[HSE06] diamond cubic Si (space group Fd-3m), Se on Si's site next to interstitial Cl, in its lowest form at each charge (remark: it may have changed its form; a charge isn't stable at this strain): ΔE_f at -2% biaxial strain in the (001) plane, lowest-energy defect orientation, q = 0 = 210 meV